First-principles data

Q: What does r2SCAN give for Co₃NiCu₂In₂ in Fmmm, orthorhombic?
A: The D_calc is 9.136 g/cm^3, the mean distance to the closest neighbouring atom is 2.638 Å, the a is 7.220 Å, the b is 7.695 Å, the c is 7.750 Å and the mean nearest-neighbour (NN) distance of nickel for a coordination number of 12 is 2.672 Å.

Task: estimate the PBEsol result for Ta₂NiIrPt₂Zn₂ in C222, orthorhombic (ε_biax = -0.8% in the (001) plane) (remark: without LO-TO splitting).
Answer: ω_max(Γ) 233 cm-1